Computed values

Task: estimate the r²SCAN result for Cu2Ga2S2Se3Zn (space group Cm, monoclinic).
Answer: calculated electronic band gap 0.61 eV